{"formula": "triclinic Ti3Au3Zn3Al2Ga", "sg": "P-1", "xc": "r2SCAN meta-GGA", "volume [Å³/atom]": 15.6}
{"formula": "trigonal K3Cl2I", "sg": "P-3m1", "xc": "HSE06 hybrid DFT", "volume [Å³/atom]": 36.1}
{"formula": "hexagonal Sc3Ru2PdIn3", "sg": "P-62m", "xc": "PET-OMAD-S (machine-learned potential)", "volume [Å³/atom]": 18.5}
{"formula": "orthorhombic CaTi2In3Ga", "sg": "Fmm2", "xc": "r2SCAN meta-GGA", "volume [Å³/atom]": 21.0}
{"formula": "Ga4Se3S", "sg": "Cm", "xc": "HSE06+D3(BJ)", "volume [Å³/atom]": 22.9}
{"formula": "rhombohedral SrCa2Zn9", "sg": "R-3m", "xc": "HSE06 hybrid DFT", "volume [Å³/atom]": 19.9}
{"formula": "tetragonal V5CoPt4", "sg": "P4/mmm", "xc": "DFT (PBEsol)", "volume [Å³/atom]": 13.3}
{"formula": "ZrCoZn", "sg": "P-62m", "xc": "r2SCAN meta-GGA", "remark": "doubtful: the cells may be in different spin or electronic states, so their differences needn't come from the stated change", "volume [Å³/atom]": 15.2}